Computed values

Cu4Ag2PdIn3Sn2 [Pm] by PBEsol => atomic volume 19.0 A^3/atom
NbPt8 [I4/mmm], (001) face, 7.8 Å film by rMS-RPBEl => DOS near E_F (about ±0.2 eV) 1.048 states/eV per atom